DFT results

Within MACE-MPA-0 (machine-learned potential), HfGeSi2N4O2 (space group P1) is found to have a formation energy of -1.5 eV per atom.
Within WC, Hf3ZrN4 (space group Pmmm) is found to have a formation energy of -1.9 eV per atom.
Within DFT-PBE, Cd3F2Br4 (space group No. 139) is found to have a formation energy of -1.3 eV per atom.
Within PET-OMat-S (machine-learned potential), orthorhombic molybdenum digermanide is found to have a formation energy of -0.1 eV per atom.
SrCaPd2In (space group No. 9) was studied in SCAN (remark: doubtful: it includes the strain energy of another functional's geometry), where its formation energy equals -0.8 eV per atom.
MgSn2O3 (space group No. 36) was studied in r²SCAN+D3(BJ) (remark: doubtful: it includes the strain energy of another functional's geometry), where its formation energy equals -1.8 eV per atom.
Within PW91, Pt3In2 (space group No. 194) (remark: doubtful: it includes the strain energy of another functional's geometry) is found to have a formation energy of -0.5 eV per atom.
MnPdNiAl (space group No. 99) was studied in WC (remark: doubtful: it includes the strain energy of another functional's geometry), where its formation energy equals -0.4 eV per atom.